Simulation summary

At the ωB97M-V//r2SCAN+rVV10 level, the reaction [C4H9O3P]H* + MoO2Cl2 → [C4H9O3P]MoO2Cl* + HCl at a full inhibitor layer of butylphosphonic acid (bound by BuPO3H2 + OH* → PC4H10O3* + H2O; 1.4 per nm²), less one molecule per cell, on model native oxide of W: a-WO3, 4.1 OH nm⁻² (1.46 nm² cell) (remark: not checked against measurements; a lower path may exist; from a constrained structure, not a true saddle; one patch of a glass that a learned potential made; the products lie above the transition state) shows an energy of the transition state with respect to the separated reactants of -0.15 eV.